Calculated properties

HSE06 run on sapphire (aluminum oxide), hafnium incorporated on the aluminum sublattice, q = 0, S = 1/2, approximately C3 symmetry finished: spin population summed over all Al atoms = 0.05 electrons, spin population summed over all Hf atoms = 0.62 electrons, spin population summed over all O atoms = 0.33 electrons
r²SCAN run on polar o-phase of ZrO2 (Pca2₁), stress-free, uniform polarization reversal with the polar and spacer layers swapping roles (remark: the same calculation in r2SCAN+rVV10 missed its lab check; another path to the same state is lower; real films switch at far lower fields) finished: intrinsic coercive field for forward switching, from the steepest slope of the energy path = 13.7 MV/cm, intrinsic coercive field from the maximum slope of the switching path, backward = 13.8 MV/cm
HSE06 run on hafnia in P42/nmc, nickel interstitial (remark: a lower state may be missing; less sure for a partly filled d or f shell; a charge may not be stable; the host's gap may be too narrow; this method missed its lab check) finished: (4+/3+) defect level above the top of the valence band = 1.44 eV, (4+/3+) defect level below the bottom of the conduction band = 4.88 eV, (3+/2+) defect level above the top of the valence band = 1.44 eV, (3+/2+) defect level below the bottom of the conduction band = 4.87 eV
r²SCAN run on silicon vacancy near the interface between SiO2 and Si(001) in model 3, interface 2, 3.3 Å deep in Si, site with Si coordination number 4, μe at the VBM of Si, Si as the atomic reservoir (remark: one site in one model; a nearby site is lower; a lower state of another sort isn't counted; the defect moves or rebonds away from this site; not checked against measurements) finished: E^f (q = -2) = 4.59 eV
LAK on r²SCAN geometries run on amorphous InGaZnO_x (In/Ga/Zn molar ratio 4/2/3), In atom (bonded to 5 O; 3.95 Å from the defect) at an O vacancy (charge +2; the missing O was bonded to 2 In, 1 Ga and 1 Zn; nearest metals In at 2.0 Å, Zn at 2.3 Å, Ga at 2.3 Å, In at 2.7 Å and In at 3.4 Å) (remark: such values missed their lab check, which had only other elements; a learned potential made the glass; the structure isn't a minimum in HSE06) finished: ¹¹⁵In nuclear quadrupole coupling constant (C_Q) = 194 MHz
HSE06 run on diamond cubic silicon in Fd-3m, rhodium interstitial, N↑ − N↓ equivalent to 1 μB at q = 0 and 0 μB at q = -1 (remark: such values missed their lab check) finished: E(q = 0, Req of q = -1) − E(q = 0, Req of q = 0) = 0.23 eV, dimensionless Huang–Rhys coupling constant S for the defect relaxing in charge state 0 from its charge -1 geometry = 20, effective phonon frequency ħΩ for charge state 0 in the 0/-1 configuration coordinate diagram = 12 meV, E(q = -1, Req of q = 0) − E(q = -1, Req of q = -1) = 0.08 eV, dimensionless Huang–Rhys coupling constant S for the defect relaxing in charge state -1 from its charge 0 geometry = 8.0, effective phonon frequency ħΩ for charge state -1 in the 0/-1 configuration coordinate diagram = 10 meV
optB88-vdW//rev-vdW-DF2 run on reaction TiI4* + SiCl3* → TiI3* + SiCl3I* on the Si-terminated C54-TiSi2(111) surface (remark: the same calculation in rev-vdW-DF2 missed its lab check; close to its periodic image, so may depend on the cell's size; only an estimate, as no saddle converged; further bonds break past the saddle) finished: barrier height from the separately adsorbed reactants = 0.65 eV
r²SCAN+rVV10 run on rock-salt AlN doped with 4.17 at.% Dy (cation basis), fully relaxed, single Al46Dy2N48 SQS finished: Bader charge of Al (average) = 2.54 e, Bader charge of Dy (average) = 1.88 e, Bader charge of N (average) = -2.51 e
LAK ΔSCF on r²SCAN geometries run on amorphous Al2O3 between W(110) electrodes with 6.2 more O per nm², mean line of the regular W atoms inside the electrode in a stack (remark: one small model of the interface; the stack has a lower, rebuilt form) finished: binding energy of the tungsten 4f7/2 core level from the Fermi energy, calibrated using one experimental line = 31.19 eV
B2GP-PLYP-D3(BJ)//ωB97X-D3(BJ) run on gas-phase dissociation AlH2(NEtMe2) → AlH(NEtMe2) + H (remark: not checked against measurements) finished: bond dissociation energy (BDE) at 0 K = 2.48 eV
DLPNO-CCSD(T)/CBS//B3LYP-D4 plus ωB97M-V/SMD solvation run on the aqueous cleavage of the Si-C bond of Si(OH)3-CH2SiH3 (a cluster model of SiC or SiCO) by OH⁻, 3 further explicit waters, etchant at 1 mol/L, associative path (remark: this method missed its lab check) finished: G(reactant complex) − G(separated reactants) at 25 °C = -6.3 kJ/mol, free energy of the Si–O bond-forming transition state TS1 relative to the isolated reactants at 25 °C = 49.8 kJ/mol, G_rel of the intermediate (adduct, 25 °C, separated reactants as reference) = 29.3 kJ/mol, ΔG‡(TS2) with respect to the separated reactants for Si–C scission with H transfer at 25 °C = 90.8 kJ/mol, ΔGPC relative to isolated reactants (T = 25 °C) = -92.6 kJ/mol
ωB97M-V//r²SCAN+rVV10 run on β-ZrF4 (100) surface, reaction Zr(acac)3* + F* + Sn(acac)2(g) → Zr(acac)4* + SnF(acac)(g) at a top Zr atom (originally bonded to 6 F), cell area 1.54 nm² (remark: not checked against measurements; a state may be metastable; crowded by its periodic images) finished: reaction energy of the ligand's uptake = 0.49 eV
ωB97M-V/SMD//B3LYP-D4 run on first transition state in the aqueous cleavage of the Si-Si bond of SiH(GeH3)(SiH3)-SiH3 (a cluster model of SiGe) by HF2⁻, 3 further explicit waters, etchant at 1 mol/L, associative path; at this point: Si-F forms finished: Wiberg bond order between the central Si and the leaving Si = 0.98, IAO charge on the central Si atom = 0.30 e, q_IAO(leaving Si) = 0.37 e, Wiberg bond index (WBI) for the incipient Si–F bond = 0.20
r²SCAN+rVV10 on rescaled PBEsol geometries run on nickel disilicide, B step (close-packed, with a triangular microfacet) on the (111) surface, fluorite structure, unreconstructed, terrace ending in a whole Si-Ni-Si layer, one layer high, from the vicinal (331) surface with terraces 7.7 Å wide, second lowest-energy edge termination in PBEsol at midway chemical potentials, whose least coordinated atom is Ni with 4 neighbours, with 1 fewer Si atom per period than the crystal and its terraces would have (remark: such dipoles came out smaller than the few measured ones) finished: step dipole per period along the edge (positive values lower the work function) = -0.095 D
ωB97M-V/SMD//B3LYP-D4 run on the aqueous cleavage of the Si-O bond of SiF3-OB(OH)2 (a cluster model of borosilicate glass) by acid hydrolysis with H3O⁺, 3 further explicit waters, etchant at 1 mol/L, associative path (remark: this method missed its lab check; probably too high, as the hydronium must stay beside the bond) finished: G(reactant complex) − G(separated reactants) at 25 °C = 35.6 kJ/mol, Gibbs free energy of the first intermediate (adduct) relative to the separated reactants at 25 °C = 39.1 kJ/mol, ΔG of TS2 vs. separated reactants (Si–O formation, 25 °C) = 65.4 kJ/mol, Gibbs energy ΔG of the 2nd intermediate (addition complex) relative to the infinitely separated reactants at 25 °C = 49.0 kJ/mol, relative free energy ΔG of the adduct INT3 at 25 °C with the separated reactants as reference = 49.4 kJ/mol, ΔG(TS4) vs. separated reactants (Si-O breaks, H transfer, 25 °C) = 61.1 kJ/mol
HSE06 ΔSCF run on amorphous Al2O3 on cubic bixbyite In2O3(001), In atom (bonded to 5 O at 2.08 to 2.25 Å; 2.5 Å from the defect's centre; 0.7 Å into the bixbyite In2O3 from the interface) at an O vacancy with added 2 F (charge 0; 0.8 Å into the amorphous Al2O3 from the interface) in a stack (remark: atoms' shifts narrowly missed their lab check; one small model of the interface; includes a wider rearrangement of the stack) finished: core-level In 3d binding-energy shift (relative to the mean line inside the bixbyite In2O3 without the defect) = 0.51 eV
GGA-PBEsol run on t-phase Hf0.5Zr0.5O2 (P42/nmc) with 3.12% Ca (cation-site basis) and 1.56% compensating O vacancies (O-site basis), coherent with the (001) plane of the polar phase at 0% biaxial strain, in its own most stable orientation, one SQS supercell (Zr16Hf15CaO63) (remark: not checked against measurements) finished: pseudocubic short-axis length = 5.039 Å, intermediate pseudocubic lattice constant = 5.063 Å, longest pseudocubic lattice parameter = 5.245 Å
r²SCAN ΔSCF on HSE06 geometries run on a-Al2O3 on a-SiO2, O atom (bonded to 1 Si at 1.59 Å and 1 Al at 1.78 Å with an angle of 132°; 2.7 Å from the defect's centre; 1.3 Å into the amorphous SiO2 from the interface) at an O vacancy (charge 0; 1.2 Å into the amorphous Al2O3 from the interface) in a stack (remark: atoms' shifts narrowly missed their lab check; one small model of the interface; includes this model's interface dipole) finished: O 1s core-level shift with respect to the mean binding energy in the interior of a-Al2O3 without the defect = -1.12 eV
RPBE//rev-vdW-DF2 run on H2O adsorbed on the (10-15) face of ruthenium with an existing adlayer of 1.8 acac/nm², 1.69 nm² cell, acac: acetylacetonate (remark: the same calculation in rev-vdW-DF2 missed its lab check on clean surfaces) finished: adsorption energy E_ads (negative = bound) = -0.55 eV
r²SCAN+rVV10 on rescaled rev-vdW-DF2 geometries run on substitutional Mo at the Si site 4.2 Å below the Si-terminated (011) surface of MnP-type RhSi, crystal axes b, a, c in order of increasing length (remark: the same calculation in rev-vdW-DF2 missed its lab check on pure metals; a whole plane shifted sideways, so it may depend on the slab's size) finished: substitutional formation energy E_form (Mo supplied by solid molybdenum, Si removed to solid silicon) = 3.55 eV
HISS run on oxygen interstitial (O_i) in a-In-Ga-Zn-O with In:Ga:Zn = 1:3:6, at a site where it rests at charge 0 as a peroxide ion, with O bonded to Ga at 2.25 Å, In at 2.27 Å, and O bonded to Ga at 1.92 Å, Zn at 2.03 Å, Zn at 2.27 Å (remark: a learned potential made the glass; not checked against measurements, and a related check on crystals missed; a single hole may be bound too weakly; one site in one model) finished: effective correlation energy U = -0.91 eV
LAK + Boltzmann transport with a constant mean free path run on La3Sn4 in Cmcm, structure optimized with r2SCAN, axes chosen so that c > b > a (remark: the same calculation in r2SCAN missed its lab check) finished: apparent carrier concentration from the magnitude of the mean Hall coefficient at 295 K = 0.627 ×10²² cm⁻³, Hall mobility per nm of mean free path at 295 K = 2.65 cm² V⁻¹ s⁻¹
rev-vdW-DF2 run on Hf(NMe2)4 adsorbed on W(110), with half a layer of O in threefold hollows (2×1), coverage 0.88 per nm², reacted: split into HfC6H18N3 (on O and W) and C2H6N (on W), 1 Hf-N bond opened (remark: not checked against measurements; other products may be lower) finished: reactive chemisorption energy, gas-phase reference (negative = exothermic) = -2.72 eV
r²SCAN-D4//ωB97X-D3(BJ) run on the gas-phase dissociative ionization e⁻ + Mo(C6H6)2 → Mo(C6H6)⁺ + C6H6 + 2 e⁻ (remark: not checked against measurements) finished: thermochemical threshold Eth(0 K) = 9.34 eV